wurtzite AlN, nitrogen-boron pair (Nᵢ–B_Al), charge +2, spin 1/2, about Cs symmetry, nucleus: Al with 4 N at 1.85 to 1.94 Å, 2.74 Å from the atom with the most spin, mean of 2 alike by DD-PBE0 on HSE06 geometries => quadrupole coupling eQVzz/h of ²⁷Al 8.62 MHz, net spin on the atom (in its Voronoi cell) 0.018 electrons
N₂O adsorbed on Cl-precovered Ir(111) with 7.8 Cl atoms per nm², 1.03 nm² cell by rev-vdW-DF2 (remark: the search may have missed a lower arrangement of the layer) => net Bader charge on the adsorbate -0.01 e, work function change on adsorption -0.01 eV, highest harmonic wavenumber of the adsorbate 2266 cm-1
monoclinic ZrO₂ in P2₁/c, gallium-chlorine pair (GaZr–ClO), in its lowest form at each charge by HSE06 (remark: it may have changed its form; not checked against measurements) => change in formation energy at -2% biaxial strain in the (001) plane (charge 0) -36 meV
amorphous In-Ga-Zn-O (In:Ga:Zn = 3:2:1), O atom (bonded to 1 In, 1 Ga and 1 Zn; 3.28 Å from the defect) at an O vacancy holding two H (charge +2; as one H on metal and a hydroxyl; the missing O was bonded to 1 In, 1 Ga and 1 Zn; nearest metals Zn at 1.9 Å, Ga at 1.9 Å, In at 2.3 Å, Ga at 3.3 Å and In at 3.7 Å) by HSE06 on r2SCAN geometries (remark: such values missed their lab check; a learned potential made the glass) => quadrupole coupling C_Q of ¹⁷O -3.70 MHz
interstitial H near the interface of HfO2/SiO2 on Si(110), 1.2 Å into the Si from interface 1, the upper (110) face of Si against SiO2, bonded to 1 O at charge +1, bonded to 1 Si at charge -1 by HSE06 (remark: one site in one model; its depth differs with its charge) => net spin moment (charge state -1) 0.00 μB, length of the H atom's shortest bond, to Si (charge state -1) 1.520 Å, intrinsic atomic orbital (IAO) charge of the H atom (charge state -1) -0.16 e
ferroelectric orthorhombic (Pca2_1) HfO₂ (001) film sandwiched between short-circuited NiO₂-terminated LaNiO₃(001) electrodes, 8 cation planes thick, cubic perovskite LaNiO3 strained to fit the film, abrupt single-domain model, polarization counted from cubic fluorite by r2SCAN+rVV10 (remark: the same calculation in HSE06 missed its lab check; the electrode is strained by up to 6.6%; an electrode reconstructed; sensitive to spin; a band edge is near the Fermi level in r2SCAN+rVV10, so carriers may spill into the film) => electron barrier (interface that the polarization points away from) 4.85 eV, electron barrier (interface that the polarization points toward) 4.67 eV, hole barrier (interface that the polarization points away from) 0.10 eV, hole barrier (interface that the polarization points toward) 0.28 eV
gaseous HfCl3(OSiMe3), name: trichloro(trimethylsiloxo)hafnium by binary-encounter-Bethe (BEB) theory on G0W0 levels//ωB97X-D3(BJ) (remark: not checked against measurements) => total electron-impact ionization cross section at 12 eV 0.216 Å², total electron-impact ionization cross section at 15 eV 3.25 Å², total electron-impact ionization cross section at 20 eV 10.2 Å², total electron-impact ionization cross section at 30 eV 19.4 Å², total electron-impact ionization cross section at 50 eV 26.6 Å², total electron-impact ionization cross section at 70 eV 28.0 Å²
protonolysis reaction GeH₂F₂(g) + HF(g) → GeHF₃(g) + H₂(g) by transition-state theory with Eckart tunneling on PW6B95-D3(BJ)//ωB97X-D3(BJ) (remark: the same calculation in ωB97M-V missed its lab check on rates) => log10 of the rate constant in cm³ molecule⁻¹ s⁻¹ (100 °C, high-pressure limit) -31.4, log10 of the rate constant in cm³ molecule⁻¹ s⁻¹ (200 °C, high-pressure limit) -27.5, log10 of the rate constant in cm³ molecule⁻¹ s⁻¹ (300 °C, high-pressure limit) -24.8, log10 of the rate constant in cm³ molecule⁻¹ s⁻¹ (400 °C, high-pressure limit) -22.9
W(Ta) Σ3 (112)/[11̄0] symmetric tilt grain boundary, bcc W host with Ta at the boundary, one solute atom per 0.74 nm² by RPBE (remark: only its sign in r2SCAN was checked against measurements) => Rice-Wang change in the work of separation per solute atom (negative if embrittling) (solute at its most stable site on either fracture surface) -0.12 eV
aqueous-phase rupture of the Si–O linkage in Si(OSiH₃)₂(OH)-OH, a cluster mimicking SiO₂, by HF₂⁻ in the presence of NH₄⁺, 3 further explicit waters, etchant at 1 mol/L, its parts already together, associative path by ωB97M-V/SMD//B3LYP-D4 (remark: this method missed its lab check) => Gibbs energy of the reactant complex relative to the separated reactants (25 °C) 11.8 kJ/mol, Gibbs energy of the first transition state relative to the separated reactants (Si-F forms, 25 °C) 49.1 kJ/mol, Gibbs energy of the first intermediate relative to the separated reactants (adduct, 25 °C) 35.7 kJ/mol, Gibbs energy of the second transition state relative to the separated reactants (H transfer, 25 °C) 58.2 kJ/mol, Gibbs energy of the second intermediate relative to the separated reactants (adduct, 25 °C) 26.2 kJ/mol, Gibbs energy of the third intermediate relative to the separated reactants (adduct, 25 °C) 31.3 kJ/mol
amorphous Ta₂O₅ with 4.7×10¹⁴ OH/cm², reaction O-H* + O-TiCl3* → (O)2TiCl2* + HCl (later ligand exchange; following O-H* + TiCl4 → O-TiCl3* + HCl; the grafted Ti is bonded to two O and one OH of the surface), 1.27 nm² cell by r2SCAN+rVV10 (remark: one patch of a glass that a learned potential made) => zero-point correction to the activation barrier -0.05 eV
HfOF₂ in the amorphous phase, reaction Hf* + 4 F* + 4 C2H6(g) → Hf vacancy + Hf(C2H5)4(g) + 4 HF(g) at a top Hf atom (originally bonded to 6 F), 1.39 nm² cell by ωB97M-V//r2SCAN+rVV10 (remark: r2SCAN+rVV10 missed its lab check on which materials etch; one site of one small amorphous model) => overall reaction energy per atom removed 13.01 eV
S-substituted polar orthorhombic ZrO₂ (Pca2_1) with S on 1.56% of the anion sites, stress-free, Zr32O63S cell, single domain, axis 1 the long one and 3 along the polarization as counted from fluorite by r2SCAN (remark: not checked against measurements) => elastic constant C11 349 GPa, elastic constant C22 371 GPa, elastic constant C33 359 GPa, elastic constant C23 122 GPa, elastic constant C13 98 GPa, elastic constant C12 136 GPa
ZnInGaO₄ in R3m, bromine-on-oxygen substitution (BrO), ordered model, (1 Ga + 3 Zn)-coordinated O site, charge +1, no free-carrier scattering, 1e20 defects/cm³, averaged over directions by HSE06 (partly with r2SCAN force constants) + T-matrix and Boltzmann transport (remark: the same calculation in r2SCAN missed its lab check on dopants that give free carriers; the real, disordered material conducts heat much less well) => lattice thermal conductivity at 300 K (with only the defect's mass change) 22.7 W/(m K)
gas-phase dissociation SbH(iPr)2⁻ → SbH(iPr)⁻ + iPr by ωB97M-V//ωB97X-D3(BJ) (remark: not checked against measurements; the ion is at best metastable) => dissociation energy at 0 K 0.30 eV
gas-phase ligand exchange Pt(CH3)3Cp + AlCl3 → Pt(CH3)3Cl + AlCpCl2 by PW6B95-D3(BJ)//ωB97X-D3(BJ) (remark: not checked against measurements) => reaction enthalpy at 298 K 84.3 kJ/mol